At the PBEsol ΔSCF on r2SCAN+rVV10 geometries level, a surface Ni atom (bonded to 4 Si, and to I and Hf of the adsorbate; 0.3 Å above the adsorbate-free surface's top heavy atom) beside intact adsorbed HfI4 on bare, unpassivated NiSi(010) (space group No. 62, Pnma setting, b shortest) (coverage = 0.89/nm2) (remark: its lab check passed, but had no case like this; the thin slab distorts; the surface is metastable, as it has a lower form; partly dissociated, with a bond stretched by over 18%; its calibration, in a metal, may not carry over; at best metastable, as a reacted form is lower) shows a core-level Ni 2p3/2 binding energy (from the Fermi level, calibrated to one measured line) of 853.06 eV.

According to optB88-vdW//rev-vdW-DF2, HCOOH on EtCp-precovered Ir(111) (1.2 EtCp/nm²) (lateral cell area: 1.61 nm²) (remark: the same calculation in rev-vdW-DF2 missed its lab check on clean surfaces) has an adsorption energy (negative if bound) of -0.68 eV.

According to DFT-r2SCAN, a Si vacancy with added 3 H near the interface of HfSiO4 on Si(001) (3.1 Å into the Si from interface 1, the upper (001) face of Si against HfSiO4) (remark: one site in one model; shallow levels aren't counted) has a stable charge with the Fermi level at the VBM of Si of 1 e and a stable charge with the Fermi level at the CBM of Si of -1 e.

At the PBE0-D3(BJ)/SMD//B3LYP-D4 level, Ge–Si bond cleavage in GeH₂(SiH₃)-SiH₃ (a cluster model of SiGe) by F⁻ in aqueous solution (2 additional explicit water molecules, 1 M etchant, direct pathway without adduct formation) (remark: this method missed its lab check; the change with temperature is unreliable; ωB97M-V's barriers for Ge and SiGe are far above those from measured etch rates) shows a log10 of the Eyring rate per bond in s⁻¹ (80 °C, 1 mol/L of etchant) of -12.0.